Simulation summary

HSE06 gives SrRu2O8 (R-3, no. 148) a minimum electron effective mass m*_e,min over all directions of 6.0 mₑ, a m_e* (heaviest direction) of 16 mₑ, an electron density-of-states effective mass of 7.5 mₑ, an effective density of states for electrons at T = 300 K of 5.2e+20 per cm³, a hole effective mass of 14 mₑ and a smallest principal hole effective mass of 11 mₑ.
HSE06 + spin-orbit coupling gives HgIn4As4Se (R3m, no. 160) a minimum electron effective mass m*_e,min over all directions of 0.027 mₑ, a m_e* (heaviest direction) of 0.033 mₑ, an electron density-of-states effective mass of 0.025 mₑ, an effective density of states for electrons at T = 300 K of 1e+17 per cm³, a hole effective mass of 0.34 mₑ and a smallest principal hole effective mass of 0.25 mₑ.
HSE06 + spin-orbit coupling predicts that Ag3AsSe4 (I-42m) has a minimum electron effective mass m*_e,min over all directions of 0.098 mₑ, a m_e* (heaviest direction) of 0.099 mₑ, an electron density-of-states effective mass of 0.087 mₑ, an effective density of states for electrons at T = 300 K of 6.5e+17 per cm³, a hole effective mass of 0.80 mₑ and a smallest principal hole effective mass of 0.70 mₑ.
HSE06 gives SnMoO4 (I41md) a minimum electron effective mass m*_e,min over all directions of 0.54 mₑ, a m_e* (heaviest direction) of 1.8 mₑ, an electron density-of-states effective mass of 0.48 mₑ, an effective density of states for electrons at T = 300 K of 8.4e+18 per cm³, a hole effective mass of 2.0 mₑ and a smallest principal hole effective mass of 1.6 mₑ.
HSE06 + spin-orbit coupling gives CuHg2InS4 (Pmn2_1, no. 31) a minimum electron effective mass m*_e,min over all directions of 0.096 mₑ, a m_e* (heaviest direction) of 0.11 mₑ, an electron density-of-states effective mass of 0.095 mₑ, an effective density of states for electrons at T = 300 K of 7.3e+17 per cm³, a hole effective mass of 1.3 mₑ and a smallest principal hole effective mass of 1.1 mₑ.
HSE06 + spin-orbit coupling predicts that Ba4Bi2O (I4mm, no. 107) has a minimum electron effective mass m*_e,min over all directions of 0.15 mₑ, a m_e* (heaviest direction) of 0.86 mₑ, an electron density-of-states effective mass of 0.24 mₑ, an effective density of states for electrons at T = 300 K of 3e+18 per cm³, a hole effective mass of 0.17 mₑ and a smallest principal hole effective mass of 0.12 mₑ.
HSE06 gives double perovskite Sr2NiReO6 a minimum electron effective mass m*_e,min over all directions of 2.2 mₑ, a m_e* (heaviest direction) of 3.8 mₑ, an electron density-of-states effective mass of 2.0 mₑ, an effective density of states for electrons at T = 300 K of 7.1e+19 per cm³, a hole effective mass of 1.6 mₑ and a smallest principal hole effective mass of 1.3 mₑ.
HSE06 predicts that MgV8O20 (Pm, no. 6) has a minimum electron effective mass m*_e,min over all directions of 1.2 mₑ, an electron density-of-states effective mass of 5.4 mₑ, an effective density of states for electrons at T = 300 K of 3.1e+20 per cm³, a hole effective mass of 6.0 mₑ, a smallest principal hole effective mass of 2.1 mₑ and a hole DOS effective mass of 4.2 mₑ.
HSE06 predicts that NiV3S6 (P-1) has a minimum electron effective mass m*_e,min over all directions of 0.50 mₑ, a m_e* (heaviest direction) of 3.3 mₑ, an electron density-of-states effective mass of 0.86 mₑ, an effective density of states for electrons at T = 300 K of 2e+19 per cm³, a hole effective mass of 1.1 mₑ and a smallest principal hole effective mass of 0.55 mₑ.